First-principles data

HSE06 (relaxed in HSE06) gives interstitial O in amorphous In-Ga oxide (In:Ga = 2:1) (at a site where it rests at charge 0 as a peroxide ion, with O bonded to Ga at 2.07 Å, In at 2.31 Å, In at 2.55 Å, and O bonded to In at 2.14 Å, In at 2.19 Å, Fermi level at the conduction band minimum, against ½O2) (remark: a learned potential made the glass; not checked against measurements, and a related check on crystals missed; one site in one model) a formation energy (charge 0) of 0.86 eV, a formation energy (charge -1) of 0.77 eV and a formation energy (charge -2) of -0.51 eV.
r2SCAN+rVV10//rev-vdW-DF2 predicts that WO(CH3)Cl3_ads on tungsten (110) (remark: the same calculation in rev-vdW-DF2 missed its lab check; some starts fell apart, so it may be short-lived) has a formation energy (against W(s), CH4(g), HCl(g), H2O(g) and H2(g)) of -4.87 eV.
rev-vdW-DF2 gives SiH adsorbed on Si-terminated ZrSi2(021) (axes c < a < b) (remark: this method missed its lab check) a formation energy (against SiH4(g) and H2(g)) of -0.77 eV.
rev-vdW-DF2 gives OC(O)CHC(O)O_ads on platinum (111) (remark: this method missed its lab check) a formation energy (against H2O(g), CH4(g) and H2(g)) of 6.08 eV.
RPBE//rev-vdW-DF2 predicts that atomic C on CO-precovered Ru(10-15) (8.9 CO/nm²) (surface cell area 1.35 nm²) (remark: the same calculation in rev-vdW-DF2 missed its lab check on clean surfaces; the search may have missed a lower arrangement of the layer) has a formation energy (against CH4(g) and H2(g)) of 1.52 eV and a change in adsorption energy from the clean surface (positive if weaker) of 0.11 eV.
RPBE//rev-vdW-DF2 gives atomic Si adsorbed on Ru/Si-terminated CsCl-type RuSi(110) (remark: the same calculation in rev-vdW-DF2 missed its lab check) a formation energy (against SiH4(g) and H2(g)) of 0.26 eV.
DD-PBE0 predicts that H_i in a-In-Ga-Zn-O (In:Ga:Zn = 2:1:1) (mean over sites, EF = E_CBM, vs. ½H2) (remark: a learned potential made the glass; not checked against measurements) has a formation energy (charge +1) of -0.45 eV and a formation energy (charge -1, counting only the hydride at -1) of 0.89 eV.
DD-PBE0 predicts that one F atom replacing one O atom in amorphous In-Ga-Zn oxide (In:Ga:Zn atomic ratio 2:1:3) (at an O site with original Zn–O bonds of 1.98 and 2.08 Å and In–O bonds of 2.17 and 2.22 Å, EF at the CBM, referenced to ½F2 and ½O2) (remark: a learned potential made the glass; not checked against measurements; one site in one model) has a formation energy (charge +1) of -0.80 eV and a formation energy (charge -1) of 0.92 eV.
rev-vdW-DF2 predicts that Ni(cyclo[CCHCHCHCH])(CH2CHCH2) adsorbed on Al/Ni-terminated NiAl(110) precovered with 0.6 Ni(Cp) per nm² (surface cell area 1.64 nm²) (remark: this method missed its lab check on clean surfaces) has a formation energy (against Ni(s), CH4(g) and H2(g)) of 8.67 eV.
optB88-vdW//rev-vdW-DF2 predicts that SiHF2 adspecies on the Si termination of C54 TiSi2(111) (remark: the same calculation in rev-vdW-DF2 missed its lab check) has a formation energy (against HF(g), SiH4(g) and H2(g)) of -3.00 eV.
r2SCAN+rVV10//rev-vdW-DF2 predicts that CH3CH2CH2CH2/MoSi2(110) (tetragonal phase, Mo/Si-terminated) (remark: the same calculation in rev-vdW-DF2 missed its lab check) has a formation energy (against CH4(g) and H2(g)) of 2.22 eV.
optB88-vdW//rev-vdW-DF2 gives CHNH adsorbed on Ni-terminated δ-Ni2Si(100) (axes b < a < c) (remark: the same calculation in rev-vdW-DF2 missed its lab check) a formation energy (against CH4(g), NH3(g) and H2(g)) of 1.18 eV.
RPBE//rev-vdW-DF2 predicts that CH3CH(CH3)NC(CH3)NC(CH2)CH3_ads on copper (111) (remark: the same calculation in rev-vdW-DF2 missed its lab check) has a formation energy (against CH4(g), NH3(g) and H2(g)) of 10.41 eV.
r2SCAN gives one F atom replacing one O atom in amorphous In-Ga-Zn oxide (In:Ga:Zn atomic ratio 1:1:4) (O site, original bond lengths Ga–O 1.84 Å, Zn–O 1.99 and 2.25 Å, In–O 2.18 Å, EF at the CBM, referenced to ½F2 and ½O2) (remark: a learned potential made the glass; not checked against measurements; one site in one model; in a larger cell the conduction band may take its electrons) a formation energy (charge -1) of 0.21 eV.
HISS predicts that F_i in amorphous In2O3 (site where it relaxes to a fluoride ion in the -1 charge state, d(F–In) = 2.17, 2.26, 2.55 Å, EF = EC, μ_F = ½E(F2)) (remark: a learned potential made the glass; not checked against measurements; one site in one model) has a formation energy (charge -1) of -3.50 eV.
HSE06 gives O-vacancy defect in an a-Ga-Zn-O film composition of Ga:Zn = 1:1 (atomic) (averaged over 15 sites whose O site has 2 Ga and 1 Zn neighbours, Fermi energy at the CBM, μ taken from ½O2) (remark: a learned potential made the glass; not checked against measurements) a formation energy (charge +2) of 4.59 eV.
HSE06 gives absorbed moisture (a single H2O, molecular or as two -OH groups) in amorphous indium-gallium-zinc oxide with a metal atom ratio of 3:2:1 (at a site beside a void where it rests at charge 0 as two hydroxyls, with O bonded to Ga at 1.98 Å, In at 2.23 Å, In at 2.44 Å, and O bonded to Ga at 1.97 Å, In at 2.18 Å, Fermi level at the conduction band minimum, against water vapour) (remark: a learned potential made the glass; not checked against measurements, and a related check on crystals missed; without dispersion; one site in one model) a formation energy (charge 0) of -1.02 eV.
HISS predicts that F on O's site in amorphous In-Ga-Zn oxide (In:Ga:Zn = 2:1:2) (mean over sites, Fermi level at the conduction band minimum, against ½F2 and ½O2) (remark: a learned potential made the glass; not checked against measurements; some sites trap no further electrons; some of its traps are shallow in r2SCAN, and may ionise in a larger cell) has a formation energy (charge -1) of 0.65 eV.
HSE06 (relaxed in HSE06) predicts that a-InGaZnO4 (cooled at 3 K/ps) with interstitial F (site occupied as fluoride at defect charge -1, F bound 1.94 Å from Ga and 2.17 Å from In, electron chemical potential at the CBM, ½F2 reference state) (remark: a learned potential made the glass; not checked against measurements; one site in one model; includes a lasting rearrangement of the glass) has a formation energy (charge -1) of -3.10 eV.
optB88-vdW//rev-vdW-DF2 gives MoO2(NH3)Cl bound to the (001) face of β-Mo2N terminated by both molybdenum and nitrogen (remark: the same calculation in rev-vdW-DF2 missed its lab check; some starts fell apart, so it may be short-lived) a formation energy (against Mo(s), HCl(g), NH3(g), H2O(g) and H2(g)) of -5.19 eV.
rev-vdW-DF2 gives RhCl(CO) adsorbed on Rh(111) with an N precoverage of 6.0 nm⁻² (surface cell area 1.01 nm²) (remark: this method missed its lab check on clean surfaces; the layer has a lower arrangement that the search missed) a formation energy (against Rh(s), CH4(g), H2O(g), HCl(g) and H2(g)) of 1.12 eV and a change in adsorption energy from the clean surface (positive if weaker) of 0.70 eV.
r2SCAN+rVV10//rev-vdW-DF2 gives atomic O on N(CH3)2-precovered Mo(110) (4.5 N(CH3)2/nm²) (surface cell area 1.12 nm²) (remark: the same calculation in rev-vdW-DF2 missed its lab check on clean surfaces) a formation energy (against H2O(g) and H2(g)) of -1.86 eV and a change in adsorption energy from the clean surface (positive if weaker) of 0.05 eV.
RPBE//rev-vdW-DF2 gives NH2/Ir(111) with 1.2 EtCp nm⁻² preadsorbed (surface cell area 1.61 nm²) (remark: the same calculation in rev-vdW-DF2 missed its lab check on clean surfaces) a formation energy (against NH3(g) and H2(g)) of 0.27 eV.
r2SCAN predicts that an O vacancy near the interface of amorphous ZrO2 on amorphous Al2O3 (0.1 Å into the amorphous Al2O3 from interface 1, at a site bonded to 1 Al + 2 Zr, Fermi level at the VBM of amorphous ZrO2, against O2 molecules) (remark: one site in one model; the defect moves or rebonds away from this site; a lower structure may be missing; not checked against measurements) has a formation energy (charge +2) of -1.61 eV.